| Crystal | Space group | System | Theory | Chemical isomer shift of antimony with respect to InSb [mm/s] | Mössbauer quadrupole coupling of antimony [mm/s] | Electric field gradient (EFG) V$_{zz}$ at antimony nuclei [×10²¹ V/m²] | Asymmetry parameter η of the Sb EFG tensor |
|---|---|---|---|---|---|---|---|
| BiZr$_2$Sb | P6$_3$/mmc | 121Sb Mössbauer spectrum | r2SCAN+rVV10 | 1.78 | -1.51 | 3.44 | 0.00 |
| SnSc$_4$SbTe$_2$ | P2/m | 121Sb Mössbauer spectrum | r2SCAN+rVV10 | 1.50 | -0.19 | 0.44 | 0.21 |
| ZrCs$_2$Sb$_2$ | Ibam | 121Sb Mössbauer spectrum | r2SCAN+rVV10 | 0.79 | -6.48 | 14.8 | 0.25 |
| SnTiSb | Fddd | 121Sb Mössbauer spectrum | r2SCAN | -0.60 | 9.18 | -20.9 | 0.71 |
| AuKRbSb | Ama2 | 121Sb Mössbauer spectrum | r2SCAN+rVV10 | 1.01 | 6.00 | -13.7 | 0.00 |
| Zr4BiSb | I4mm | 121Sb Mössbauer spectrum | r2SCAN | 2.44 | 1.31 | -3.00 | 0.00 |
| La$_3$Ca$_2$Sb$_3$ | P6$_3$/mcm | 121Sb Mössbauer spectrum | r2SCAN+rVV10 | 1.28 | 3.94 | -8.99 | 0.64 |
| Cd$_2$Na$_3$SbS$_6$ | C2/m | 121Sb Mössbauer spectrum | r2SCAN | 2.85 | 0.75 | -1.70 | 0.61 |
| CaSb$_2$F$_{12}$ | C2 | 121Sb Mössbauer spectrum | r2SCAN+rVV10 | 9.82 | -2.34 | 5.35 | 0.25 |
| Nb$_2$SbO$_6$ | C2/c | 121Sb Mössbauer spectrum | r2SCAN | -5.00 | 15.50 | -35.4 | 0.42 |
| Li$_3$SbS$_3$ | Pna2$_1$ | 121Sb Mössbauer spectrum | r2SCAN | -3.70 | 11.23 | -25.6 | 0.11 |
| hexagonal Rb$_3$Sb | P6$_3$/mmc | 121Sb Mössbauer spectrum | r2SCAN+rVV10 | 0.76 | -1.36 | 3.09 | 0.00 |
| SrRh6SbAs3 | P-6m2 | 121Sb Mössbauer spectrum | r2SCAN | 2.88 | 0.84 | -1.92 | 0.00 |
| Pd$_2$CaSbH | Cmcm | 121Sb Mössbauer spectrum | r2SCAN | 1.78 | -1.12 | 2.56 | 0.60 |
| Ti8C3Sb2N3 | P-3m1 | 121Sb Mössbauer spectrum | r2SCAN | -0.16 | 10.67 | -24.3 | 0.00 |
| In$_4$CuSbS$_8$ | R3m | 121Sb Mössbauer spectrum | r2SCAN | -9.14 | 1.38 | -3.15 | 0.00 |